DFT results

| compound | space group | system | method | result |
|---|---|---|---|---|
| YPdAs | Pnma | - | PBEsol | volume 18.6 Å³/atom |
| TiVO₄ | P-1, No. 2 | S substituting for O (S(O)) (site 3 of 4), substitution level 1/24 | HISS | calculated gap between filled and empty levels 3.431 eV; net spin moment of the cell 6 μB; largest spin moment on one atom 0.809 μB |
| CrPdP(10-10) | P-62m, No. 189 | 10.9 Å thick | PBEsol | work function 4.36 eV |
| HfS₃ | P2₁/m, No. 11 | Al substituting for Hf (Al(Hf)), substitution level 1/8 | r2SCAN+D3(BJ) | net spin moment of the cell 1 μB; largest spin moment on one atom 0.145 μB |